DFT results

DFT-r2SCAN run on intermetallic LaPdTl (space group #189) finished: average La vibrational frequency ωav = 91 cm⁻¹, average Pd vibrational frequency ωav = 89 cm⁻¹, average Tl vibrational frequency ωav = 74 cm⁻¹
r²SCAN+rVV10 run on SrLaAsSe (space group #160) finished: average Sr vibrational frequency ωav = 116 cm⁻¹, average La vibrational frequency ωav = 109 cm⁻¹, average As vibrational frequency ωav = 142 cm⁻¹, average Se vibrational frequency ωav = 120 cm⁻¹
r²SCAN+U run on FeIn(BO3)2 (space group #148) finished: average Fe vibrational frequency ωav = 249 cm⁻¹, average In vibrational frequency ωav = 168 cm⁻¹, average B vibrational frequency ωav = 895 cm⁻¹, average O vibrational frequency ωav = 519 cm⁻¹
DFT-r2SCAN run on intermetallic Fe9Co7 (space group #221) finished: average Fe vibrational frequency ωav = 238 cm⁻¹, average Co vibrational frequency ωav = 232 cm⁻¹
DFT-r2SCAN run on Sr2Ru7O18 (strontium ruthenium oxide) (space group #2) finished: average phonon frequency = 369 cm⁻¹, TD derived from the average phonon frequency = 708 K, maximum phonon gap width Δω_max = 59 cm⁻¹, zero-point vibrational energy (ZPVE) = 68.6 meV atom⁻¹, constant-volume specific heat capacity at 298 K = 0.433 J g⁻¹ K⁻¹
DFT-r2SCAN run on PdGaCrO6 (palladium gallium chromium oxide) (space group #102) finished: average phonon frequency = 410 cm⁻¹, TD derived from the average phonon frequency = 787 K, maximum phonon gap width Δω_max = 35 cm⁻¹, zero-point vibrational energy (ZPVE) = 76.3 meV atom⁻¹, constant-volume specific heat capacity at 298 K = 0.496 J g⁻¹ K⁻¹
DFT-r2SCAN run on CHA-type silica finished: average Si vibrational frequency ωav = 614 cm⁻¹, average O vibrational frequency ωav = 539 cm⁻¹
r²SCAN+rVV10 run on BaLa2MnSe5 (barium lanthanum manganese selenide) (space group #140) finished: average Ba vibrational frequency ωav = 66 cm⁻¹, average La vibrational frequency ωav = 103 cm⁻¹, average Mn vibrational frequency ωav = 184 cm⁻¹, average Se vibrational frequency ωav = 124 cm⁻¹
r²SCAN+U run on Mg4MnO5 (magnesium manganese oxide) (space group #12) finished: average Mg vibrational frequency ωav = 338 cm⁻¹, average Mn vibrational frequency ωav = 211 cm⁻¹, average O vibrational frequency ωav = 427 cm⁻¹
DFT-r2SCAN run on CaLu2O4 (calcium lutetium oxide) (space group #227) finished: average Ca vibrational frequency ωav = 232 cm⁻¹, average Lu vibrational frequency ωav = 138 cm⁻¹, average O vibrational frequency ωav = 406 cm⁻¹
r²SCAN+rVV10 run on PdSnSe3 (space group C2/m) finished: average Pd vibrational frequency ωav = 144 cm⁻¹, average Sn vibrational frequency ωav = 142 cm⁻¹, average Se vibrational frequency ωav = 151 cm⁻¹
DFT-r2SCAN run on perovskite cesium cadmium fluoride finished: average Cs vibrational frequency ωav = 70 cm⁻¹, average Cd vibrational frequency ωav = 142 cm⁻¹, average F vibrational frequency ωav = 218 cm⁻¹
r²SCAN+rVV10 run on Ba2MgSbAs (space group #36) finished: average Ba vibrational frequency ωav = 81 cm⁻¹, average Mg vibrational frequency ωav = 206 cm⁻¹, average Sb vibrational frequency ωav = 98 cm⁻¹, average As vibrational frequency ωav = 122 cm⁻¹
r²SCAN+rVV10 run on Ge2S3 (space group #62) finished: average Ge vibrational frequency ωav = 154 cm⁻¹, average S vibrational frequency ωav = 249 cm⁻¹
r²SCAN+U run on PtCr2O6 (platinum chromium oxide) (space group #58) finished: average phonon frequency = 413 cm⁻¹, TD derived from the average phonon frequency = 792 K, maximum phonon gap width Δω_max = 15 cm⁻¹, zero-point vibrational energy (ZPVE) = 76.7 meV atom⁻¹, constant-volume specific heat capacity at 298 K = 0.405 J g⁻¹ K⁻¹
DFT-r2SCAN run on Sr2NBr (strontium nitride bromide) (space group #166) finished: average Sr vibrational frequency ωav = 128 cm⁻¹, average N vibrational frequency ωav = 313 cm⁻¹, average Br vibrational frequency ωav = 97 cm⁻¹
DFT-r2SCAN run on TmBi2O4Cl (space group P4/mmm) finished: average Tm vibrational frequency ωav = 125 cm⁻¹, average Bi vibrational frequency ωav = 118 cm⁻¹, average O vibrational frequency ωav = 404 cm⁻¹, average Cl vibrational frequency ωav = 120 cm⁻¹
r²SCAN+rVV10 run on PdSiS3 (space group C2/m) finished: average Pd vibrational frequency ωav = 153 cm⁻¹, average Si vibrational frequency ωav = 380 cm⁻¹, average S vibrational frequency ωav = 282 cm⁻¹
DFT-r2SCAN run on Ge2O3F2 (space group #2) finished: average Ge vibrational frequency ωav = 281 cm⁻¹, average O vibrational frequency ωav = 533 cm⁻¹, average F vibrational frequency ωav = 340 cm⁻¹
DFT-r2SCAN run on intermetallic Rh2VSn (space group #139) finished: average Rh vibrational frequency ωav = 144 cm⁻¹, average V vibrational frequency ωav = 203 cm⁻¹, average Sn vibrational frequency ωav = 153 cm⁻¹
r²SCAN+rVV10 run on Pb2Se5 (lead selenide) (space group #1) finished: average Pb vibrational frequency ωav = 53 cm⁻¹, average Se vibrational frequency ωav = 119 cm⁻¹
r²SCAN+rVV10 run on BaPo (space group Fm-3m) finished: average Ba vibrational frequency ωav = 79 cm⁻¹, average Po vibrational frequency ωav = 61 cm⁻¹
r²SCAN+rVV10 run on La2Hf2O5Te2 (space group #139) finished: average La vibrational frequency ωav = 132 cm⁻¹, average Hf vibrational frequency ωav = 162 cm⁻¹, average O vibrational frequency ωav = 393 cm⁻¹, average Te vibrational frequency ωav = 111 cm⁻¹
r²SCAN+rVV10 run on FrBr2 (space group I4/mmm) finished: average Fr vibrational frequency ωav = 40 cm⁻¹, average Br vibrational frequency ωav = 84 cm⁻¹